DFT results

Crystal	Symmetry	Functional	Calculated smallest direct gap [eV]
ordered Hg0.25Zn0.75S0.5Se0.5	Pm, #6	MGGAC	1.912